First-principles data

Compound & Case & Functional & Remark & Mean per-molecule reaction energy (ΔE) [eV] \\
\hline
bare tetragonal W2N(001), β-Mo2N-type & full inhibitor layer of (dimethylamino)trimethylsilane (bound by SiMe3(NMe2) → SiC5H14N* + ½ H2), A = 1.46 nm², θ = 2.0 molecules nm⁻² & optB88-vdW//r²SCAN+rVV10 & r2SCAN+rVV10 missed its lab check on layers' densities and losses; its electronic state is in doubt; the slab has a lower form & -1.55 \\
amorphous HfO2 with 6.7 OH/nm² & full inhibitor layer of benzoic acid (bound by PhCOOH + OH* → C7H5O2* + H2O), A = 1.19 nm², θ = 5.0 molecules nm⁻² & rev-vdW-DF2//r²SCAN+rVV10 & r2SCAN+rVV10 missed its lab check on layers' densities and losses; one patch of a glass that a learned potential made & -0.53 \\
model Ru native oxide: disordered RuO2 overlayer on Ru(0001), 3.8 OH per nm² & full inhibitor layer of pyridine (bound by pyridine → pyridine*), A = 1.57 nm², θ = 1.9 molecules nm⁻² & RPBE//r²SCAN+rVV10 & r2SCAN+rVV10 missed its lab check on layers' densities and losses; its electronic state is in doubt; one more molecule would fit; one patch of a glass that a learned potential made & -0.09 \\
bare TiN(100) & full inhibitor layer of tris(dimethylamino)(methyl)silane (bound by SiMe(NMe2)3 → SiC7H20N3* + ½ H2), 1.78 nm² cell, 1.1 molecules per nm² & RPBE//r²SCAN+rVV10 & r2SCAN+rVV10 missed its lab check on layers' densities and losses; its electronic state is in doubt; this layer may not form & 1.79 \\
ruthenium (0001) surface with an ordered (2×2) oxygen adlayer in hcp hollows at 1/4 monolayer coverage & full inhibitor layer of butanethiol (bound by BuSH → C4H9S* + ½ H2), A = 1.76 nm², θ = 5.7 molecules nm⁻² & r²SCAN+rVV10 & this method missed its lab check on layers' densities and losses & -1.78 \\
clean Mo(110) & full inhibitor layer of pinacolborane (bound by HBpin → BC6H12O2* + ½ H2), A = 1.54 nm², θ = 2.6 molecules nm⁻² & r²SCAN+rVV10 & this method missed its lab check on layers' densities and losses & -1.66 \\
Si0.5Ge0.5(100), with OH on each dimer's Si and H on its Ge, on alternate sides of the row & full inhibitor layer of butanethiol (bound by BuSH → C4H9S* + H*, opening a bond of the surface), 1.22 nm² cell, 1.6 molecules per nm² & rev-vdW-DF2//r²SCAN+rVV10 & r2SCAN+rVV10 missed its lab check on layers' densities and losses; one more molecule would fit; this layer may not form & -0.83 \\
bare W(110) & full inhibitor layer of 1,2-ethanedithiol (bound by ethanedithiol → C2H5S2* + ½ H2), 1.48 nm² cell, 3.4 molecules per nm² & RPBE//r²SCAN+rVV10 & r2SCAN+rVV10 missed its lab check on layers' densities and losses; a denser layer of further products may form & -1.64 \\
wurtzite-type CoO(0001) surface with a bridging OH coverage of 5.7 nm⁻² (model of the native oxide of Co) & full inhibitor layer of bis(dimethylamino)dimethylsilane (bound by SiMe2(NMe2)2 + H* → SiC4H12N* + C2H7N), A = 1.40 nm², θ = 2.8 molecules nm⁻² & optB88-vdW//r²SCAN+rVV10 & r2SCAN+rVV10 missed its lab check on layers' densities and losses; this form may be reached only by further steps; this method nearly closes the oxide's gap & -1.15 \\
bare Cu(111) & full inhibitor layer of isopropanol (bound by iPrOH → C3H7O* + ½ H2), 1.48 nm² cell, 3.4 molecules per nm² & RPBE//r²SCAN+rVV10 & r2SCAN+rVV10 missed its lab check on layers' densities and losses & 0.77 \\